Simulation summary

At the r2SCAN meta-GGA level, the Sn$_{Si}$-V$_{O}$ associate in α-quartz silicon(IV) oxide (most stable geometry for each charge state) (remark: not checked against measurements) shows a lowest principal value of the force dipole tensor at defect charge q = 0 (positive when it dilates the crystal) of -4.2 eV, a second-largest principal component of the elastic dipole tensor for charge state 0 (positive if the defect expands the lattice) of 2.3 eV and a largest principal value of the elastic dipole tensor in charge state 0 (positive for lattice expansion) of 4.4 eV.
According to r2SCAN ΔSCF on r2SCAN+rVV10 geometries, a surface Hf atom (bonded to 7 O, and to Si of the adsorbate; 3.3 Å below the adsorbate-free surface's top heavy atom) beside intact adsorbed SiH2 on OH-terminated amorphous HfO$_{2}$ (6.7 OH nm⁻²) (adsorbate coverage of 0.84 per nm²) (remark: its lab check passed, but had no case like this; one small patch, and a learned potential made the glass; its calibration, in a metal, may not carry over; at best metastable, as a reacted form is lower; a bond of the surface opens; less sure for a transition metal in a compound) has a Hf 4f7/2 BE (vs. E$_{vac}$ of the adsorbate-free surface, one-point calibration to experiment) of 19.96 eV.
At the r2SCAN meta-GGA level, a Ga atom (bonded to 5 O; 3.36 Å from the defect) at interstitial H (charge -1; as H on metal; nearest metals Ga at 1.5 Å, Ga at 2.5 Å, Ga at 2.8 Å, Ga at 3.2 Å and Ga at 3.4 Å) in am-Ga$_{2}$O$_{3}$ (remark: not checked against measurements; a learned potential made the glass; usually not the lowest form at this charge; without the cell's charged background, about 0.2 eV higher per unit of positive charge; with the core hole its sign may differ) shows an initial-state Ga 1s core-level binding energy shift relative to the Ga average in the defect-free film of 0.07 eV and a defect-induced initial-state shift in the Ga 1s binding energy of the same atom of -0.14 eV.
According to r2SCAN ΔSCF on r2SCAN+rVV10 geometries, an Al atom (in C4H10AlO; bonded to O and C, and to 2 O of the surface) of the adsorbed product of the step O-AlEt2* + H2O2 → O-AlEt(OEt)* + H2O (earlier: AlEt3 monomer binds at O-H and loses Et as C2H6) on hydroxylated α-Al2O3(0001), with 15.3 bridging OH per nm² (coverage 0.73 per nm²) (remark: its lab check passed, but had no case like this; the product may have lower forms) has an E$_{B}$(Al 2p3/2) − E$_{B}$(substrate Al 2p3/2) of -0.12 eV, an Al 2p3/2 XPS shift due to initial-state effects, measured from the substrate's own peak of -0.38 eV and a final-state contribution to the Al 2p3/2 core-level shift relative to the substrate peak of 0.26 eV.
According to r2SCAN on HSE06 geometries, the point defect Ir$_{Zr}$ in monoclinic zirconium(IV) oxide in P2$_{1}$/c (charge +1, spin 1, about C1 symmetry, nucleus: Zr with 7 O at 2.02 to 2.37 Å, 3.43 Å from the atom with the most spin) (remark: hardly checked against measurements for such a metal; the ground state is unsure; the isotropic part lacks core polarization; in a test radical the isotropic part was over 25% off the all-electron value) has an anisotropic component (A∥ − A$_{iso}$)/2 of the ⁹¹Zr hyperfine tensor of -0.78 MHz.
At the RPBE//rev-vdW-DF2 level, the reaction Ru(Me-amd)2(CO)2* → Ru(CH3NC(CH3)NCH2)(Me-amd)(CO)2* + H* on Ru(0001) precovered with 3.8 NH per nm² (1.59 nm² cell, Me-amd: N,N'-dimethylacetamidinate) (remark: the clean surface was searched harder than the layer) shows a transition-state energy relative to that on the clean surface, both referenced to the gas phase of 1.36 eV.
At the r2SCAN on HSE06 geometries level, the B$_{Si}$-Mg$_{Si}$ associate in 4H-carborundum (4H polytype, charge +1, spin 1, on the quasi-cubic site of Si and the quasi-cubic site of Si, about C1 symmetry, nucleus: C with 3 Si at 1.86 to 1.87 Å and 1 Mg at 2.19 Å, 3.37 Å from the atom with the most spin) shows an atomic spin population (Voronoi partitioning) of 0.393 electrons.
At the r2SCAN+rVV10 level, the reaction Ti(OiPr)4 → Ti(OiPr)3* + OiPr* (dissociative adsorption) on adsorbate-free (10$\bar{1}$0) surface of wurtzite-type ZnO (A = 1.34 nm² per surface cell) (remark: crowded by its periodic images) shows a transition-state interatomic distance of the Ti–O bond made in the reaction of 1.79 Å, a transition-state interatomic distance of the O–Zn bond made in the reaction of 2.03 Å, a d(Ti–O) at the TS (bond cleaved) of 2.79 Å and a lower limit of the transition-state imaginary frequency of 64 1/cm.
At the DD-r2SCAN level, the Be$_{Al}$-Ti$_{Al}$ associate in AlN (aluminium nitride) (most stable geometry for each charge state) (remark: not checked against measurements) shows a defect relaxation volume for q = 0 of -1.7 Å^3, a biaxial strain coefficient of the formation energy, (001) plane, tensile strain positive, charge state q = 0 of 3 meV/%, a lowest slope of formation energy vs. tensile strain among defect orientations, uniaxial stress along [100], charge 0 of -4 meV/% and a strain sensitivity of the defect formation energy under [100] uniaxial tensile stress, signed maximum over orientations (q = 0) of 3 meV/%.
According to r2SCAN+rVV10, the reaction SiHCl3(g) + H* → SiHCl2* + HCl(g) (exchange with a surface group; the molecule's Si atom gives one of its own H atoms to the leaving group, and takes the surface's) at a surface Sn atom next to Ge on hydrogen-passivated germanium (001) surface with 2×1 periodicity (A = 2.56 nm² per surface cell) (remark: not checked against measurements) has a pre-reaction adsorption energy, negative when bound of -0.31 eV, a reaction energy from separated reactants to separated products of 0.40 eV, a product-complex energy relative to the separated reactants (products adsorbed, not yet desorbed) of 0.25 eV and an E$_{des}$ (product) of 0.16 eV.
At the ωB97X-D3(BJ) level, gaseous Se(NEt2)(OH)⁺ (doublet, cation of: (diethylamido)(hydroxo)selenium) (remark: the ion is at best metastable) shows a zero point energy (ZPE) of 4.202 eV.
At the PBEsol ΔSCF on r2SCAN+rVV10 geometries level, an N atom (in C4H12NSi; bonded to 2 C and Si, and to Ta of the surface) of reacted SiMe2(NMe2)2 (split into C4H12NSi (on Ta), C2H5N (on Ta) and H (on Ta)) on clean Ta(110) surface (adsorbate coverage of 0.81 per nm²) (remark: not checked against measurements; other products may be lower) shows a vacuum-referenced N 1s binding-energy shift (work function of the adsorbate-free surface added) vs. gas-phase SiMe2(NMe2)2 (N bonded to 2 C and Si) of 0.30 eV.
At the G0W0@ωB97X-D3(BJ)//ωB97X-D3(BJ) level, gaseous Mo(cod)(CO)3 (name: tricarbonyl(1,5-cyclooctadiene)molybdenum) (remark: not checked against measurements) shows an electron binding energy of occupied level 1, numbered downward from the highest with degenerate levels taken together of 7.0 eV, an electron binding energy of occupied level 2, numbered downward from the highest with degenerate levels taken together of 7.4 eV, an electron binding energy of occupied level 3, numbered downward from the highest with degenerate levels taken together of 10.0 eV, an electron binding energy of occupied level 4, numbered downward from the highest with degenerate levels taken together of 11.9 eV, an electron binding energy of occupied level 5, numbered downward from the highest with degenerate levels taken together of 12.4 eV and an electron binding energy of occupied level 6, numbered downward from the highest with degenerate levels taken together of 13.1 eV.
At the LAK on r2SCAN geometries level, an O atom (bonded to 1 Ga and 2 Zn; 3.44 Å from the defect) at an O vacancy (charge +2; the missing O was bonded to 2 Ga and 1 Zn; nearest metals Zn at 2.5 Å, Ga at 2.9 Å, Ga at 2.9 Å, Zn at 2.9 Å and Ga at 3.1 Å) in amorphous gallium zinc oxide with an atomic Ga:Zn ratio of 1:1 (remark: such values missed their lab check; a learned potential made the glass; includes a lasting rearrangement of the glass) shows a ¹⁷O quadrupole coupling constant (C_Q) of 4.94 MHz.
At the LAK on r2SCAN geometries level, an In atom (bonded to 6 O at 2.15 to 2.26 Å) in amorphous indium gallium oxide with an atomic In:Ga ratio of 3:1 (quenched structure 5, no defects) (remark: such values missed their lab check, which had only other elements; a learned potential made the glass) shows a ¹¹⁵In quadrupolar coupling constant C_Q of 113 MHz.
At the HSE06 hybrid DFT level, the point defect P$_{N}$ in β-trisilicon tetranitride in P6$_{3}$/m (6h N site, q = -2, P in an off-site configuration) (remark: its small supercell probably lowers the symmetry) shows a distance r(P–Si) to the 2 nearest Si atoms adjacent to P or to its site before relaxation of 2.12 Å, a spring constant for stretching between phosphorus and each of the 2 closest silicon atoms adjacent to it or to its initial position of 15.5 eV/Å², a 3rd shortest P–Si distance, counting neighbors of P and of its unrelaxed position of 2.15 Å and a radial force constant for the 3rd shortest P–Si contact (counting Si atoms neighbouring P or its unrelaxed site) of 12.2 eV/Å².
According to optB88-vdW//rev-vdW-DF2, the dissociation of Mo(HBr)(NH$_{2}$)Br* into Mo(NH$_{2}$)Br* and HBr* on Mo/N-terminated β-Mo$_{2}$N(001) (remark: this method puts whole depositions too far uphill; the program warned about an electronic state) has a ΔE$_{rxn}$ (species adsorbed separately) of -0.06 eV.
According to PBEsol ΔSCF on HSE06 geometries, a C atom (bonded to 1 F at 1.48 Å and 3 Si at 1.88 to 1.90 Å; bonded to the added F; 1.1 Å into the 4H-SiC from the interface at the C face (000-1) of 4H-SiC) at a C dangling bond (backed by three Si) with added F (charge 0; 0.4 Å into the 4H-SiC from the interface at the C face (000-1) of 4H-SiC) in a stack of Al$_{2}$O$_{3}$ on (0001) 4H-SiC (remark: atoms' shifts narrowly missed their lab check; one small model of the interface; includes a wider rearrangement of the stack) has a C 1s core-level shift (CLS) referenced to the same atom in the defect-free cell of 2.12 eV, a contribution of initial-state effects to the carbon 1s XPS shift compared with the same atom without the defect of 2.14 eV and a final-state relaxation contribution to the C 1s BE shift vs. the same atom with no defect of -0.02 eV.
According to harmonic transition-state theory on optB88-vdW//rev-vdW-DF2, the elementary step *SiClN(CH$_{3}$)$_{2}$ → *SiN(CH$_{3}$)$_{2}$ + *Cl over Sc/Si-terminated ScSi(010) (lattice parameters ordered c < a < b) (remark: the same calculation in rev-vdW-DF2 missed its lab check on barriers; the saddle is mainly another motion than the bond's breaking) has a log10(k$_{f}$/s⁻¹) at 200 °C of 12.0, a log10(k$_{f}$/s⁻¹) at 300 °C of 12.0, a log10(k$_{f}$/s⁻¹) at 400 °C of 12.0 and a log10 of the reverse rate constant in s⁻¹ at 300 °C, per site at unit coverages of -2.0.
According to r2SCAN+rVV10, a ferroelectric o-phase (Pca21) Hf$_{0.5}$Zr$_{0.5}$O$_{2}$ (001) layer between two grounded Mo (110) contacts (8 cation planes thick, ordered alloy, bcc Mo strained to fit the film, abrupt single-domain model, polarization counted from cubic fluorite, polarized from bottom to top, one added O atom between cation planes 3 and 4 from the bottom, one per 79 Å², neutral cell, planes counted from the interface the polarization points away from) (remark: not checked against measurements) has an average cation Bader charge in cation layer 7 of 2.66 e and an average cation Bader charge in cation layer 8 of 2.27 e.
According to rev-vdW-DF2, a bilayer of BiTeCl (Cl-Bi-Te from the bottom) on BiTeCl (Te-Bi-Cl from the bottom) in AbC BcA stacking (sites lettered from the bottom, anions in capitals) (remark: not checked against measurements; sensitive to the choice of valence shells) has an energy difference ΔE from the AbC AbC configuration of -5.61 meV per unit cell and an interlayer spacing d (between the facing atomic planes) of 2.673 Å.
At the G0W0@ωB97X-D3(BJ)//ωB97X-D3(BJ) level, gaseous CoCl(CO)2 (name: dicarbonylchlorocobalt) (remark: not checked against measurements) shows an electron binding energy of occupied level 7, numbered downward from the highest with degenerate levels taken together of 10.5 eV, an electron binding energy of occupied level 8, numbered downward from the highest with degenerate levels taken together of 10.6 eV, an electron binding energy of occupied level 9, numbered downward from the highest with degenerate levels taken together of 10.9 eV, an electron binding energy of occupied level 10, numbered downward from the highest with degenerate levels taken together of 11.4 eV, an electron binding energy of occupied level 11, numbered downward from the highest with degenerate levels taken together of 11.4 eV and an electron binding energy of occupied level 12, numbered downward from the highest with degenerate levels taken together of 11.7 eV.
According to r2SCAN on HSE06 geometries, Sn on Hf's site in HfSiO4 in I41/amd (charge +1, spin 1/2, about C1 symmetry, nucleus: O with 1 Si at 1.61 Å, 1 Sn at 2.22 Å and 1 Hf at 2.26 Å, 2.52 Å from the atom with the most spin) (remark: in a test radical the isotropic part was over 25% off the all-electron value) has a ¹⁷O isotropic hyperfine coupling constant of -5.37 MHz and an anisotropic part b of the ¹⁷O hyperfine interaction (A∥ = a$_{iso}$ + 2b) of -8.89 MHz.
According to r2SCAN on r2SCAN+rVV10 geometries, reacted acetylacetone (enol) (split into C5H7O2 (on Si) and H (on Si)) on clean Si(111)(2×2), adatom–rest-atom model (adsorbate coverage of 0.65 per nm²) (remark: the real surface's full reconstruction is left out; other products may be lower) has a vacuum level (VL) shift due to the adsorbate, referenced to the adsorbate-free surface of -1.22 eV.